Within PBEsol, Ti2PbN in R-3m is found to have a cell volume per atom of 15.0 Å^3/atom.